Computed values

BiLiS<sub>2</sub> (#166) | r²SCAN with spin-orbit coupling | spin splitting at the top of the valence band with the r2SCAN meta-GGA: 0.000 meV | linear spin-splitting coefficient at the valence band maximum (r2SCAN): 0.00 eV Å | Rashba contribution to the spin texture at the valence band edge (r2SCAN): 0.00 % | r2SCAN spin splitting at the conduction band minimum: 0.000 meV | r²SCAN linear spin-splitting constant α<sub>CBM</sub>: 0.00 eV Å
BaTe3 (P-421m) | r²SCAN with spin-orbit coupling | spin splitting at the top of the valence band with the r2SCAN meta-GGA: 0.000 meV | linear spin-splitting coefficient at the valence band maximum (r2SCAN): 0.05 eV Å | Rashba contribution to the spin texture at the valence band edge (r2SCAN): 0.00 % | r2SCAN spin splitting at the conduction band minimum: 21 meV | valley splitting energy at the top of the valence band with the r2SCAN meta-GGA: 0.000 meV
BaGa<sub>2</sub>Se<sub>4</sub> (#66) | r²SCAN with spin-orbit coupling | spin splitting at the top of the valence band with the r2SCAN meta-GGA: 0.000 meV | linear spin-splitting coefficient at the valence band maximum (r2SCAN): 0.00 eV Å | Rashba contribution to the spin texture at the valence band edge (r2SCAN): 0.00 % | r2SCAN spin splitting at the conduction band minimum: 0.000 meV | r²SCAN linear spin-splitting constant α<sub>CBM</sub>: 0.00 eV Å
magnesium germanium phosphide (#122) | r²SCAN with spin-orbit coupling | spin splitting at the top of the valence band with the r2SCAN meta-GGA: 0.000 meV | linear spin-splitting coefficient at the valence band maximum (r2SCAN): 0.02 eV Å | Rashba contribution to the spin texture at the valence band edge (r2SCAN): 0.00 % | r2SCAN spin splitting at the conduction band minimum: 0.000 meV | r²SCAN linear spin-splitting constant α<sub>CBM</sub>: 0.05 eV Å
In<sub>2</sub>S<sub>2</sub>Te (#109) | r²SCAN with spin-orbit coupling | spin splitting at the top of the valence band with the r2SCAN meta-GGA: 0.000 meV | linear spin-splitting coefficient at the valence band maximum (r2SCAN): 0.05 eV Å | Rashba contribution to the spin texture at the valence band edge (r2SCAN): 0.00 % | r2SCAN spin splitting at the conduction band minimum: 17 meV | r²SCAN linear spin-splitting constant α<sub>CBM</sub>: 0.50 eV Å
LiNbO3-type zinc metastannate (#161) | r²SCAN with spin-orbit coupling | spin splitting at the top of the valence band with the r2SCAN meta-GGA: 0.000 meV | linear spin-splitting coefficient at the valence band maximum (r2SCAN): 0.02 eV Å | Rashba contribution to the spin texture at the valence band edge (r2SCAN): 0.00 % | r2SCAN spin splitting at the conduction band minimum: 0.000 meV | r²SCAN linear spin-splitting constant α<sub>CBM</sub>: 0.00 eV Å
Ag3BiSe3 (R3c) | r²SCAN with spin-orbit coupling | spin splitting at the top of the valence band with the r2SCAN meta-GGA: 5 meV | linear spin-splitting coefficient at the valence band maximum (r2SCAN): 0.24 eV Å | Rashba contribution to the spin texture at the valence band edge (r2SCAN): 100 % | r²SCAN VB-edge uniaxial spin fraction: 50 % | overall proportion of VBM spin polarization along one axis from r2SCAN: 50 %